First-principles data

| crystal | space group | system | functional | result | experimental value |
|---|---|---|---|---|---|
| γ-pentaniobium trisilicide | - | neutral Si vacancy (V(Si)), 32-atom cell | PBE | DOS near EF (about ±0.4 eV) 0.740 states/eV per atom | - |
| orthorhombic ordered Ge0.5Si0.5O2(110) slab | C222_1 | 15.0 Å film | HSE06@PBE | electron affinity χ 3.8 eV | - |
| trigonal ordered WS1.75Te0.25 | P3m1 | - | PBE0@PBE | calculated max. energy gap near EF 1.484 eV; calculated E_LUMO − E_HOMO 1.484 eV | - |
| orthorhombic ZrPtSi2(100) slab | Pmn2_1 | 6.1 Å film | PET-OMAD-S (machine-learned potential) | surface energy σ 1.4 J/m² | - |
| NiPt | - | (110)-oriented slab, about 12 Å thick ({100} on the underlying cubic axes), with Cu for the outermost Pt | PBE | magnetic moment 0.5 μB/atom | - |
| cubic tantalum metal(111) slab | Im-3m | 7.6 Å film | PBEsol | electron work function 3.8 eV | work function = 4 eV (single crystal, (111) face, linear temperature fit extrapolated to 0 K, thermionic emission) |
| TiMoN2 | P-6m2 | (11-20) surface, 8.5 Å film | PBEsol | electron work function 4.1 eV | - |
| FeSi-type cobalt monosilicide(001) slab | - | 4.4 Å film | PBE | electron work function 4.6 eV | CoSi (P213): work function = 4.87 eV (polycrystal) |
| ε-triiron nitride | - | - | PBEsol | a 4.577 Å; c-axis lattice parameter 4.263 Å | a = 2.7 Å (hexagonal, hcp iron subcell) |
| monoclinic ordered Sn0.2Si0.3Ge0.5 | Cm | neutral Si vacancy (V(Si)) (site 1 of 2), 30-atom cell, from the pure elements | SevenNet-0 (machine-learned potential) | energy of formation 1.1 eV | - |
| Hf2IrPtSi2 | Pmc21 | neutral Si vacancy (site 2 of 2), 24-atom cell | PBEsol | DOS near EF (about ±0.4 eV) 0.503 states/eV per atom | - |
| rhombohedral TiNbCN | R3m | - | PBEsol | DOS near EF (about ±0.4 eV) 0.338 states/eV per atom | - |